Calculations on Mg5Pt3 (Cmmm) with r2SCAN yield an E<sub>form</sub> of -0.73 eV per atom.

Calculations on SnSc<sub>5</sub>ZrMg (Amm2, no. 38) with PBEsol yield an E<sub>form</sub> of -0.22 eV per atom.

With PET-OMAD-S (machine-learned potential), we obtain for GaCu<sub>2</sub>PdSc<sub>4</sub> (R-3m, no. 166) an E<sub>form</sub> of -0.54 eV per atom.

Calculations on ScCuSeTe (R3m, no. 160) with r2SCAN yield an E<sub>form</sub> of -0.93 eV per atom.